DFT results

At the PBEsol level, ZnTaSi₂ [P4/mmm, no. 123] shows a Drude plasma energy (mean over directions) of 7.127 eV, a Drude plasma energy (in the basal plane) of 6.828 eV, a Drude plasma energy (along c) of 7.692 eV, a resistivity times mean free path, ρλ (mean over directions) of 7.198 10⁻¹⁶ Ω m², a resistivity times mean free path, ρλ (in the basal plane) of 7.781 10⁻¹⁶ Ω m² and a resistivity times mean free path, ρλ (along c) of 6.261 10⁻¹⁶ Ω m².

According to PET-MAD-S 1.6 (machine-learned potential), ZnLi₂GeSe₄ [Pc, no. 7] has a formation energy of -0.9 eV per atom.

At the r2SCAN level, HgZn3Te4 [P3m1] shows an electron effective mass of 0.08 electron masses.

At the optPBE-vdW level, Cu₂CaSiS₄ [I-42m, no. 121] (ε_[100] = +1.6%, uniaxial) shows a volume of 20 Å³ per atom.

According to PBEsol, AuCoSr₂P₂ [P-6m2, no. 187] (remark: doubtful) has a spin polarisation near the Fermi level of -59.70 % and a largest spin moment on one atom of 1.037 μB.

At the r2SCAN level, Cu2SnS3 [Imm2] (+1% biaxial strain in the (001) plane) shows a theoretical band gap of 0.0 eV.

At the PBEsol level, InNiCoMn [F-43m, no. 216] shows an elastic constant C12 of 142.5 GPa, an elastic constant C44 of 107.7 GPa, a largest spin moment on one atom of 3.335 μB, a Poisson's ratio (Hill average) of 0.316, a longitudinal speed of sound in a polycrystal of 5.351 km/s and a transverse speed of sound in a polycrystal of 2.777 km/s.

According to PBEsol, CsRb2RhF6 [R-3] has a mean electronic relative permittivity of 2.428, a long-wavelength refractive index (mean over directions) of 1.558 and a birefringence (extraordinary less ordinary index) of 0.006.

According to PET-MAD-S 1.6 (machine-learned potential), Pb₂CuAs₃ [Cc, no. 9] ((010)-plane biaxial strain: -1.5%) has a volume of 27 Å³ per atom.

At the HSE12s level, TiSc₂S₄ [Cmmm, no. 65] (remark: doubtful: a missing or small moment may come from starting with too little spin, or none) shows a density of states within about 0.2 eV of the Fermi level of 0.330 states/eV per atom.

At the r2SCAN level, MoTi₂ZrGe₂ [P4mm, no. 99] shows a formation energy of -0.5 eV per atom.

At the AM05 level, In₇As₂Sb₅ [R3m, no. 160] (remark: doubtful: it includes the strain energy of another functional's geometry) shows a formation energy of -0.1 eV per atom.